DFT results

We ran optB88-vdW//rev-vdW-DF2 on the ligand detachment step Ru(CH3C(O)CHC(CH2)O)(CH3COCHCOCH3)* → Ru(CH3COCHCOCH3)* + CH3C(O)CHC(CH2)O* on Ru(0001) (acac: acetylacetonate) (remark: this method puts whole depositions too far uphill) and found that its reaction energy with each species adsorbed separately is 0.26 eV.